First-principles data

LC-ωPBE-D3(BJ)/SMD//B3LYP-D4 gives Si–O bond cleavage in Si(OH)3-OB(OH)3⁻ (borosilicate glass cluster model) by HF in aqueous solution (3 additional explicit water molecules, 1 M etchant, associative mechanism) (remark: this method missed its lab check) a Δ‡G at 25 °C (greatest increase from the reactants or any preceding local minimum) of 61.0 kJ mol⁻¹ and a log10 of the pseudo-first-order Eyring rate constant per bond in s⁻¹ at 25 °C and 1 mol/L etchant of 2.1. ωB97M-V/SMD//B3LYP-D4 predicts that the aqueous cleavage of the Ge-Si bond of Ge(OH)3-SiH3 (a cluster model of SiGe) by HF (3 further explicit waters, etchant at 1 mol/L, an alternative to the lowest path found, associative path) (remark: this method missed its lab check; ωB97M-V's barriers for Ge and SiGe are far above those from measured etch rates) has a Δ‡G at 25 °C (greatest increase from the reactants or any preceding local minimum) of 172.4 kJ mol⁻¹. PBE0-D3(BJ)/SMD//B3LYP-D4 gives the aqueous cleavage of the Si-Si bond of SiH-Si under the dimer of a nine-atom cage cut from Si(100) and capped with H (a cluster model of silicon) by HF (3 additional explicit water molecules, 1 M etchant, direct pathway without an adduct, not the lowest path found) (remark: this method missed its lab check) a Δ‡G at 25 °C (greatest increase from the reactants or any preceding local minimum) of 124.7 kJ mol⁻¹. PBE0-D3(BJ)/SMD//B3LYP-D4 gives HF2⁻-mediated Zr–O bond cleavage in the Zr(OH)3-OSi(OH)3 cluster model of zirconium silicate in aqueous solution (3 additional explicit water molecules, 1 M etchant, pathway in which the metal first binds the incoming group) (remark: this method missed its lab check; the metal has fewer neighbors than in many solids, so may react far more easily than its film; the metal may hold too few waters; ωB97M-V's barriers on metals are below measured ones; forms with a further bridge, which can be much lower, were left out) a Δ‡G at 25 °C (greatest increase from the reactants or any preceding local minimum) of 47.0 kJ mol⁻¹ and a log10 of the pseudo-first-order Eyring rate constant per bond in s⁻¹ at 25 °C and 1 mol/L etchant of 4.6. DLPNO-CCSD(T)/CBS//B3LYP-D4 plus ωB97M-V/SMD solvation gives the aqueous cleavage of the Si-O bond of SiH3-OSiH3 (a cluster model of hydrogen silsesquioxane) by acid hydrolysis with H3O⁺ (3 additional explicit water molecules, 1 M etchant, associative mechanism) (remark: this method missed its lab check; probably too high, as the hydronium must stay beside the bond) a Δ‡G at 25 °C (greatest increase from the reactants or any preceding local minimum) of 78.3 kJ mol⁻¹ and a log10 of the pseudo-first-order Eyring rate constant per bond in s⁻¹ at 25 °C and 1 mol/L etchant of -0.9. r2SCAN-D4/SMD//B3LYP-D4 gives aqueous-phase Si-C bond scission by acidic hydrolysis (H3O⁺) in the Si(OH)3-CH2SiH3 cluster model of SiC or SiCO (2 extra explicit H2O, [etchant] = 1 M, dissociative mechanism) (remark: this method missed its lab check; probably too high, as the hydronium must stay beside the bond) a Δ‡G at 25 °C (greatest increase from the reactants or any preceding local minimum) of 135.8 kJ mol⁻¹ and a log10 of the pseudo-first-order Eyring rate constant per bond in s⁻¹ at 25 °C and 1 mol/L etchant of -11.0. LC-ωPBE-D3(BJ)/SMD//B3LYP-D4 gives the aqueous cleavage of the Si-Ge bond of SiH2F-GeH3 (a cluster model of SiGe) by F⁻ (3 further explicit waters, etchant at 1 mol/L, associative path) (remark: this method missed its lab check; ωB97M-V's barriers for Ge and SiGe are far above those from measured etch rates) a Δ‡G at 25 °C (greatest increase from the reactants or any preceding local minimum) of 72.0 kJ mol⁻¹ and a log10 of the pseudo-first-order Eyring rate constant per bond in s⁻¹ at 25 °C and 1 mol/L etchant of 0.2. r2SCAN-D4/SMD//B3LYP-D4 predicts that the aqueous cleavage of the Sn-O bond of Sn(OH)3-OSn(OH)3 (a cluster model of SnO2) by oxalic acid (3 additional explicit water molecules, 1 M etchant, alternative to the lowest pathway found, incoming group binds to the metal first) (remark: this method missed its lab check; rough, as a constrained structure stands in for a saddle; the metal has fewer neighbors than in many solids, so may react far more easily than its film; the metal may hold too few waters; ωB97M-V's barriers on metals are below measured ones; forms with a further bridge, which can be much lower, were left out) has a Δ‡G at 25 °C (greatest increase from the reactants or any preceding local minimum) of 57.1 kJ mol⁻¹. ωB97M-V/C-PCM//B3LYP-D4 gives Si–O bond cleavage in SiF3-OSiH3 (a cluster model of SiO2) by OH⁻ in aqueous solution (3 additional explicit water molecules, 1 M etchant, associative mechanism) (remark: this method missed its lab check) a Δ‡G at 25 °C (greatest increase from the reactants or any preceding local minimum) of 65.8 kJ mol⁻¹ and a log10 of the pseudo-first-order Eyring rate constant per bond in s⁻¹ at 25 °C and 1 mol/L etchant of 1.3. ωB97M-V/C-PCM//B3LYP-D4 predicts that the W–O bond-breaking step in the wet etching of WO3 (modeled by the WO2(OH)-OWO2OH cluster) by CH3COOH(aq) (3 additional explicit water molecules, 1 M etchant, alternative to the lowest pathway found, incoming group binds to the metal first) (remark: this method missed its lab check; the metal has fewer neighbors than in many solids, so may react far more easily than its film; the metal may hold too few waters; ωB97M-V's barriers on metals are below measured ones; forms with a further bridge, which can be much lower, were left out) has a Δ‡G at 25 °C (greatest increase from the reactants or any preceding local minimum) of 65.2 kJ mol⁻¹. r2SCAN-D4/SMD//B3LYP-D4 predicts that the aqueous cleavage of the Ge-Si bond of GeH2(SiH3)-SiH3 (a cluster model of SiGe) by water (helped by HF) (3 further explicit waters, etchant at 1 mol/L, direct path with no adduct) (remark: this method missed its lab check; ωB97M-V's barriers for Ge and SiGe are far above those from measured etch rates) has a Δ‡G at 25 °C (greatest increase from the reactants or any preceding local minimum) of 177.2 kJ mol⁻¹ and a log10 of the pseudo-first-order Eyring rate constant per bond in s⁻¹ at 25 °C and 1 mol/L etchant of -18.3. PBE0-D3(BJ)/SMD//B3LYP-D4 gives the aqueous cleavage of the Si-N bond of Si(CH3)(NH2)2-NHSiH3 (a cluster model of SiCN) by F⁻ (3 further explicit waters, etchant at 1 mol/L, associative path) (remark: this method missed its lab check; ωB97M-V's Si-N barriers are far below those from measured etch rates) a Δ‡G at 25 °C (greatest increase from the reactants or any preceding local minimum) of 84.0 kJ mol⁻¹ and a log10 of the pseudo-first-order Eyring rate constant per bond in s⁻¹ at 25 °C and 1 mol/L etchant of -1.9.